Computed values

- AlN, Ag_Al defect, charge -1, spin 1/2, about C3v symmetry, nucleus: Al with 4 N at 1.89 to 1.91 Å, 7.09 Å from the atom with the most spin: HSE06 quadrupole coupling eQVzz/h of ²⁷Al 1.28 MHz, field-gradient asymmetry η 0.00, net spin on the atom (in its Voronoi cell) 0.004 electrons, net s spin on the atom (in its PAW sphere) 0.001 electrons, net p spin on the atom (in its PAW sphere) 0.002 electrons, net d spin on the atom (in its PAW sphere) 0.001 electrons
- reaction Ru(CH3)Cp(CO)2* → Ru(CH2)Cp(CO)2* + H* on Ru(0001) precovered with 1.9 (Cp) per nm², slab cell with a surface area of 1.59 nm²: rev-vdW-DF2 (remark: this method missed its lab check on clean surfaces' barriers) activation barrier from the adsorbed reactant 0.56 eV, energy of the transition state relative to the gas-phase reactant -2.31 eV
- 3C-SiC (F-43m), Fe on Si's site, net spin 4 μB at charge 0 and 5 μB at charge -1: HSE06 + one-dimensional multiphonon theory (remark: other routes probably dominate; such values missed their lab check badly, and real capture can be far faster) direct multiphonon capture cross-section at 300 K (electron capture at charge 0) 7.4e-20 cm², direct multiphonon capture cross-section at 150 K (electron capture at charge 0) 6.5e-20 cm², direct multiphonon capture cross-section at 450 K (electron capture at charge 0) 1.3e-19 cm², direct multiphonon capture coefficient at 300 K (electron capture at charge 0) 1.5e-12 cm³/s, activation energy of the capture cross-section near 300 K (electron capture at charge 0) 0.02 eV
- clean Ag(111), ordered monolayer of the phosphonic acid C6H7O3P (R-PO(OH)2 → RPO3* + H2, R = phenyl), molecules packed at 3.97 per nm², 2 to a cell: optB88-vdW on rev-vdW-DF2 geometries (remark: not checked against measurements) reaction energy per molecule (from the uncoated surface and the gas, negative if favourable) -0.29 eV
- the gas-phase abstraction GeH4 + CF3 → GeH3 + CHF3: CCSD(T)//ωB97X-D3(BJ) reaction enthalpy at 298 K -86.5 kJ/mol
- Al(CH3)2Cl* → Al(CH3)Cl* + CH3* on Al/Ir-terminated IrAl(110) with 15.6 Ir/nm² preadsorbed, slab cell with a surface area of 1.02 nm²: rev-vdW-DF2 (remark: this method missed its lab check on clean surfaces' barriers; the clean surface's value is doubtful; further bonds break past the saddle) energy of the transition state less that on the clean surface, both relative to the gas -0.50 eV
- MoO2I2 adsorbed on Mo(321) already carrying 5.4 Si adatoms per square nanometre, slab cell with a surface area of 1.11 nm²: rev-vdW-DF2 (remark: it may split as it lands) net Bader charge on the adsorbate -2.43 e, work function change on adsorption -0.03 eV, highest harmonic wavenumber of the adsorbate 585 cm-1
- (Mg, Si) co-doped layered hexagonal AlN with 8.33% Mg and 8.33% Si on the cation sites, layers held flat, -2% biaxial strain relative to the wurtzite phase's (0001) plane, one Al40Mg4Si4N48 SQS cell: LDA (remark: not checked against measurements) energy relative to the wurtzite film 553.9 meV per formula unit